1. HfFePd6 (space group P63/mmc), neutral Pd vacancy (site 1 of 2), 32-atom cell: r2SCAN meta-GGA DOS near EF (about ±0.4 eV) 0.457 states/eV per atom, spin polarization around the Fermi energy -26.63 %, cell spin magnetic moment 16.94 μB, largest single-site spin moment (m_max) 3.681 μB
2. HfSe7Te3Zr4 (space group P3m1), P_{Se} center (site 7 of 7), sublattice concentration 1/21: r2SCAN+D3(BJ) DOS near EF (about ±0.4 eV) 0.197 states/eV per atom
3. Cr4GaW (space group F-43m), Mo_{Cr} center, sublattice concentration 1/16: HSE06 hybrid DFT DOS near EF (about ±0.4 eV) 0.394 states/eV per atom
4. Ge2Si13C (space group Cm), neutral Si vacancy (site 10 of 13), 32-atom cell: HSE06 hybrid DFT (remark: doubtful: a label or description may not fit the structure that was computed) DOS near EF (about ±0.4 eV) 0.137 states/eV per atom